Computed values

We ran HSE06-D3(BJ)//r²SCAN+rVV10 on the reaction Si-H* + GaEt3 → Si-GaEt2* + C2H6 (ligand exchange on a hydrogen-ended surface) on H:Si(100)-2×1 with both atoms of every dimer singly terminated (1.18 nm² cell) (remark: not checked against measurements) and found that its adsorption energy E$_{ads}$ of the reactant (negative = exothermic) is -0.77 eV, its net energy change from isolated reactants to isolated products is -1.25 eV, its energy change on going from infinitely separated reactants to surface-bound products, before any desorb is -1.48 eV and its desorption energy of the gas-phase product is 0.23 eV. When the etch step (*O)3Si(SH) + HF(g) → (*O)3SiF + H2S(g) (HF replacing SH) on α-cristobalite SiO2(101) with 4.9 single silanols per nm² (1.63 nm² cell) is calculated with RPBE//r²SCAN+rVV10 (remark: not checked against measurements), the adsorption energy E$_{ads}$ before reaction (negative = exothermic) is -0.34 eV, the net energy change from isolated reactants to isolated products is -0.87 eV, the ΔE on going from isolated reactants to isolated products at the preferred site among those tested is -0.95 eV, the final-state energy relative to the separated reactants (products still adsorbed) is -0.86 eV and the desorption energy of the gas-phase product is -0.02 eV.